{"formula": "the gas-phase dissociative ionization e⁻ + TeH(iPr) → Te(iPr)⁺ + H + 2 e⁻", "xc": "B2GP-PLYP-D3(BJ)//ωB97X-D3(BJ)", "remark": "not checked against measurements", "thermochemical threshold at 0 K [eV]": 10.66}